{"compound": "Cu₂Au₁₀Ca", "space_group": "P1̄", "system": "neutral vacant Au site (12-fold site), 26-atom supercell, referenced to the pure elements", "method": "PBEsol", "E_form [eV]": 1.01}
{"compound": "Ba2Ag6As5", "space_group": "I4/mmm", "system": "neutral As vacancy (site 1 of 3), 26-atom cell, from the pure elements", "method": "r2SCAN+SOC", "remark": "doubtful: it includes the strain energy of another functional's geometry", "E_form [eV]": 1.20}
{"compound": "LaSc5Rh4", "space_group": "P4/mmm", "system": "neutral Rh vacancy (site 1 of 2), 40-atom cell, from the pure elements", "method": "PBEsol", "E_form [eV]": 2.53}
{"compound": "Sn₃CuRh₄La₂", "space_group": "P4̄m2", "system": "neutral vacant Sn site (4-fold site), 30-atom supercell, referenced to the pure elements", "method": "PBEsol", "E_form [eV]": 2.18}
{"compound": "Ag₅La", "space_group": "F4̄3m", "system": "neutral interstitial N atom, La-rich case, periodic cell with 24 atoms", "method": "PET-OMAD-S (machine-learned potential)", "E_form [eV]": 0.81}
{"compound": "WSSe", "space_group": "Pm", "system": "neutral vacant W site (next to 2 S and 4 Se), 24-atom supercell, referenced to the pure elements", "method": "r2SCAN+D3(BJ)", "E_form [eV]": 5.10}
{"compound": "Ag₂MgGeTe₄", "space_group": "I4̄2m", "system": "neutral Ge antisite on the Mg site, 32-atom supercell, referenced to the pure elements", "method": "HSE06", "remark": "doubtful: it includes the strain energy of another functional's geometry", "E_form [eV]": 2.60}
{"compound": "Cd₈Se₇Te", "space_group": "Pm", "system": "neutral Se antisite on the Cd site (site 5 of 6), 32-atom supercell, referenced to the pure elements", "method": "HSE06", "E_form [eV]": 3.20}